When Sc-doped m-Hf₀.₅Zr₀.₅O₂ (P21/c), 6.25 cat% Sc, with 1.56% compensating O vacancies (lattice-matched to the polar phase's (111) plane under -1% biaxial strain, own minimum-energy orientation, cation disorder from a single Hf₁₅Zr₁₅Sc₂O₆₃ SQS) is calculated with r2SCAN+rVV10 (remark: the monoclinic phase is strongly distorted), the O effective coordination number is 3.3 and the average bond length lav of O is 2.123 Å.
When the aqueous equilibrium [Co(H2O)6]²⁺ + C2H7NO ⇌ [Co(C2H7NO)(H2O)4]²⁺ + 2 H2O (ligand, in any protonation state: ethanolamine) is calculated with ωB97M-V/SMD//B3LYP-D4 with 12 explicit outer waters (remark: this method missed its lab check; the method's mean absolute error on like measurements is 1.8 log units), the log K for binding at 25 °C is 4.5 and the standard Gibbs free energy change for the reaction at 25 °C is -25.5 kJ mol⁻¹.
We ran PBE0-D3(BJ)//ωB97X-D3(BJ) on the gas-phase dissociative electron attachment e⁻ + FeCp(CO)2 → FeCp(CO)⁻ + CO (remark: not checked against measurements) and found that its 0 K thermochemical threshold energy is 0.77 eV.
When Co(0001) under 3% of biaxial compression is calculated with RPBE, the WF is 4.9 eV.